With PBEsol, we obtain for As1 Ca2 N1 Sr1 in P4/mmm a G$_{H}$ of 50.01 GPa, a Young's modulus (Voigt–Reuss–Hill average) of 117.6 GPa, an elastic stiffness constant C$_{11}$ of 140.8 GPa, an elastic stiffness constant C$_{12}$ of 28.38 GPa and an elastic stiffness constant C$_{13}$ of 17.23 GPa. With HSE06, we obtain for W3Ge4Si2 in C222 (remark: doubtful) a calculated minimum direct energy gap of 0.916 eV. With r2SCAN, we obtain for C1 F2 N2 Sr2 in P-3m1 a length of lattice vector a of 4.032 Å, a lattice constant c of 8.355 Å, a ρ of 3.574 g/cc and an average nearest-neighbor distance ⟨d$_{NN}$⟩ of 1.953 Å. With SevenNet-l3i5 (machine-learned potential), we obtain for C1 Hf3 Ta1 in Pm-3m (remark: without LO-TO splitting) a top zone-centre optical mode of 428 cm-1.